DFT results

GaAl3As4 (space group P3m1); PBEsol; calculated VBM–CBM gap: 1.07 eV [measured: Ga0.25Al0.75As (alloy, F-43m): band gap = 2.0 eV (300 K, indirect, Schottky barrier photoresponse)]
LuCuGa (space group P63/mmc); HSE06; calculated VBM–CBM gap: 0.00 eV
Lu1 Na1 O2 (space group P6₃/mmc, hexagonal); TASK; calculated VBM–CBM gap: 5.89 eV
SiSSe (space group Ima2); HSE06+D3; calculated VBM–CBM gap: 3.48 eV